Calculated properties

Calculations on Al2PAs in R3m with rSCAN yield a mean electron effective mass of 0.32 m_e.
Calculations on CSi2O6 in C2 with PBE+D3(BJ) yield a mean electron effective mass of 0.53 m_e.
With DFT (LDA), we obtain for Ba2TiSnO6 in P4/mmm (-1% biaxial strain in the (001) plane) a mean electron effective mass of 0.28 m_e.
Calculations on Al5SbAs4 in R3m with revTPSS yield a mean electron effective mass of 0.31 m_e.
Calculations on Zn5MgO6 in C222 with DFT-PBEsol yield a mean electron effective mass of 0.18 m_e.
Calculations on SnTi3O8 in C2/m with DFT-PBE yield a mean electron effective mass of 0.73 m_e.
With r2SCAN+D3(BJ), we obtain for Al2B2N3P in P-6m2 a mean electron effective mass of 0.25 m_e.
With DFT-PBE, we obtain for GeSi2O6 in C2 (+1% biaxial strain in the (100) plane) a mean electron effective mass of 0.55 m_e.
Calculations on a sheet of VReS4 (+2% biaxial strain in its plane) with GLLB-SC yield a mean electron effective mass of 0.50 m_e.
With WC, we obtain for HfGeO4 in P-421m (+2.4% biaxial strain in the (001) plane) a mean electron effective mass of 0.39 m_e.
With DFT-PBEsol, we obtain for PbPS3 in P2_1/c (on the lattice of PbPSe3) a mean electron effective mass of 0.65 m_e.
Calculations on AlB3N4 in Amm2 (at 2 GPa) with DFT (LDA) yield a mean electron effective mass of 0.75 m_e.